Computed values

Q: What does r²SCAN with HSE06 band edges give for the point defect C_As in Na3As (space group P63/mmc) (at the allowed chemical potentials that minimize its formation energy)?
A: The formation energy with Fermi level at valence band top (charge +3) is 2.93 eV, the formation energy with Fermi level at valence band top (charge +2) is 2.72 eV, the formation energy with Fermi level at valence band top (charge +1) is 3.25 eV, the formation energy with Fermi level at valence band top (charge 0) is 3.94 eV and the formation energy with Fermi level at valence band top (charge -1) is 5.27 eV.

Q: What does r²SCAN+U+rVV10 give for NaMn3Br8 (space group C2/m)?
A: The magnetisation is 0.50 T and the spin polarisation at Fermi level is 100 %.

Task: estimate the r²SCAN result for the (101) surface plane of LaPd2SbP (space group P4/nmm) (terminated by La over PdP).
Answer: surface energy 0.95 J/m²

Task: estimate the r²SCAN+rVV10 result for Al2Si4O10(O2) (space group P-1).
Answer: layer thickness between outermost nuclei 6.65 Å, layer spacing in the crystal 9.12 Å and shortest contact between layers 2.93 Å

Q: What does r²SCAN give for the (001) surface of Nd3ReO7 (space group Cmcm) (ending in half a plane of NdRe over 2 O, from the bulk band edges) (remark: 4f levels left out)?
A: The electron affinity is 3.30 eV.

Task: estimate the r²SCAN+rVV10 result for BaPdAl (space group P4/nmm).
Answer: volume 27.3 Å³ per atom

Q: What does r²SCAN with HSE06 band edges give for the point defect Hf_Y in Y2S3 (space group Pnma) (Wyckoff position 4c at (0.01, 0.25, 0.19), growth conditions giving the defect its lowest formation energy)?
A: The formation energy with Fermi level in mid gap is -0.63 eV.

Q: What does r²SCAN+rVV10 give for the (10-1) surface plane of AgBiP2S6 (space group P-1) (terminated by S over S, S, S and AgBi, from the bulk band edges)?
A: The ionization potential is 5.94 eV.

Task: estimate the r²SCAN result for the (001) surface plane of LiSrP3O9 (space group P-1) (terminated by O over P, O, O and 2 O, from the bulk band edges).
Answer: electron affinity 3.53 eV

Q: What does HSE06 give for the Lu_Hf–Y_Hf complex in m-HfO2?
A: The metastable transition level above valence band (0/-1) is 1.40 eV, the metastable transition level below conduction band (0/-1) is 4.28 eV, the metastable transition level above valence band (-1/-2) is 0.83 eV and the metastable transition level below conduction band (-1/-2) is 4.86 eV.

Q: What does r²SCAN with HSE06 band edges give for N on O's site in MgZn7O8 (space group P3m1) (site 1b at 1/3 2/3 0.88) (remark: further charges may be stable)?
A: The unpaired electrons (charge 0) is 1 and the unpaired electrons (charge -1) is 0.00.

Q: What does r²SCAN give for the (20-1) surface plane of ScZr5N4 (space group C2/m) (terminated by half a plane of Zr over Zr and 2 N)?
A: The outer atoms move out from slab middle (Zr) is -0.41 Å.

Q: What does r²SCAN give for the (10-10) surface plane of Pr2Zn6Ge3 (space group P-62m) (terminated by Ge over Pr)?
A: The tensile surface stress averaged over directions is 0.1 N/m.

Task: estimate the r²SCAN result for the (100) surface of Ba2PtZn2 (space group C2/m) (ending in Ba over Zn, Pt and Zn).
Answer: outer atoms move out from slab middle (Ba) -0.06 Å

Q: What does r²SCAN+rVV10 with HSE06 band edges give for the point defect Va_Se in antifluorite Na2Se (space group Fm-3m) (at the allowed chemical potentials that minimize its formation energy) (remark: further charges may be stable)?
A: The formation energy with Fermi level in mid gap is -0.03 eV.

Q: What does r²SCAN give for the (001) surface plane of SrRu2Zn2B (space group P4/mmm) (terminated by Sr over Zn)?
A: The work function is 2.58 eV.